We ran r2SCAN meta-GGA on Sc2NiAl4Ge2 (I4/mmm) and found that its shear modulus is 66.0 GPa, its Young's modulus is 164 GPa, its Poisson ratio is 0.24, its density is 4.40 g/cm³, its hydrostatic bulk modulus is 104 GPa and its universal anisotropy index is 0.07.

When As2O3 (P21) is calculated with r²SCAN+rVV10, the hole mass (at 15° from [10−1]) is 1.2 m_e, the hole mass (along b) is 1.4 m_e and the hole mass (at 11° from [101]) is 3.0 m_e.

When Ga3 Mg1 Pd1 (P2$_{1}$/c, no. 14) is calculated with r2SCAN meta-GGA, the electrons per atom (filled shells, Pd 4d) is 9.3, the band centre from the Fermi level (filled shells, Pd 4d) is -3.92 eV, the electrons per atom (filled shells, Ga 4s) is 1.2, the band centre from the Fermi level (filled shells, Ga 4s) is -6.37 eV, the electrons per atom (filled shells, Ga 4p) is 2.3 and the band centre from the Fermi level (filled shells, Ga 4p) is -3.79 eV.

We ran r2SCAN meta-GGA on Ac1 K1 O4 Sn1 (I4mm, no. 107) and found that its theoretical least direct gap with spin-orbit coupling is 3.85 eV.

When In1 Sb3 (P4/nmm, no. 129) is calculated with r²SCAN+rVV10, the unscreened plasma energy of free electrons is 5.68 eV, the least unscreened plasma energy over polarisations is 2.14 eV, the lowest plasmon is 14.36 eV, the plasmonic quality −ε1/ε2 at 633 nm is 0.26, the sunlight absorbed by an opaque piece is 30 % and the daylight through a 10 nm film is 15 %.

When Cu1 Ge2 In3 Y3 (P-62m, no. 189) is calculated with r2SCAN meta-GGA, the electrons per atom (filled shells, Y 4d) is 2.1, the band centre from the Fermi level (filled shells, Y 4d) is -2.44 eV, the electrons per atom (filled shells, Cu 3d) is 9.7, the band centre from the Fermi level (filled shells, Cu 3d) is -3.55 eV, the electrons per atom (filled shells, In 5s) is 1.1 and the band centre from the Fermi level (filled shells, In 5s) is -6.14 eV.

We ran r²SCAN+SOC on O7 Si2 Tl6 (P-3, no. 147) and found that its r2SCAN gap with the coupling is 1.66 eV.

We ran r2SCAN meta-GGA on C1 S3 Ti3 (P2$_{1}$/m, no. 11) and found that its states at the Fermi level per eV per atom of its element (Ti 3d) is 0.54, its states at the Fermi level per eV per atom of its element (C 2p) is 0.025 and its states at the Fermi level per eV per atom of its element (S 3p) is 0.070.